Computed values

CaNaSeCl in R3m
functional: PBEsol
remark: doubtful
harmonic mean of the directional hole effective masses: 0.911 m_0

MgPt5 in P4/mmm
functional: TPSS
remark: doubtful: it includes the strain energy of another functional's geometry
formation enthalpy: -0.3 eV per atom

Sb2OSSe in C2/m
functional: r²SCAN+D3(BJ)
formation enthalpy: -0.7 eV per atom

MgLiKTe2 in I-4m2
functional: HSE06
calculated smallest valence-to-conduction band gap at the same k-point: 3.188 eV
harmonic mean of the directional hole effective masses: 0.682 m_0

SnSiC in Cm, cell parameters taken from GeSiC
functional: HISS+SOC
density of electronic states g(E) within roughly 0.2 eV on either side of the Fermi level: 0.141 states/eV per atom

InSbS3 in Pmn21
functional: LDA
harmonic mean of the directional hole effective masses: 1.292 m_0

WCu3Al4 in Cmmm
functional: MACE-MPA-0 (machine-learned potential)
bulk modulus B_0: 153 GPa

Pb5CdSe3Te3 in P3m1
functional: PET-MAD-S 1.6 (machine-learned potential)
lowest q = 0 optical phonon frequency ν_opt (minus sign if imaginary): 25.26 1/cm

AlIn2Sb3 in P3m1
functional: PBEsol
lowest q = 0 optical phonon frequency ν_opt (minus sign if imaginary): 30.08 1/cm
isotropic average of the lattice thermal conductivity tensor at 300 K: 10.60 W/(m·K)
κ_L (⊥ c, 300 K): 11.24 W/(m·K)
c-axis κ_lat at 300 K: 9.302 W/(m·K)
isotopically pure lattice thermal conductivity κ_pure at 300 K, averaged over x, y and z: 10.67 W/(m·K)

Mn2LiIO6 in R3
functional: r2SCAN
lowest q = 0 optical phonon frequency ν_opt (minus sign if imaginary): 122.1 1/cm

Pb2CdSnSe4 in R3m
functional: AM05
formation enthalpy: -0.5 eV per atom

PtTe2 in P-3m1, +1.5% shear strain between [1-100] and [11-20]
functional: vdW-DF3-opt2
density of electronic states g(E) within roughly 0.2 eV on either side of the Fermi level: 0.426 states/eV per atom
Fermi velocity averaged over the Fermi surface: 5.557 10⁵ m/s
energy relative to the unstrained structure: 0.912 meV atom⁻¹
shearing stress: 0.769 GPa

In4SbAs3 in Pm-3m
functional: SCAN+rVV10
density of electronic states g(E) within roughly 0.4 eV on either side of the Fermi level: 0.500 states/eV per atom
mixing energy relative to InAs and InSb in the Fm-3m structure: 36.69 meV atom⁻¹

Ga2Rh3Nb in P4/mmm
functional: LAK
remark: doubtful: it includes the strain energy of another functional's geometry
formation enthalpy: -0.6 eV per atom

Ga4InRhY in P4/mmm
functional: SevenNet-0 (machine-learned potential)
remark: without LO-TO splitting
ω_max(Γ): 203 1/cm

WNbGeC3 in P3m1
functional: r2SCAN
density of electronic states g(E) within roughly 0.2 eV on either side of the Fermi level: 0.403 states/eV per atom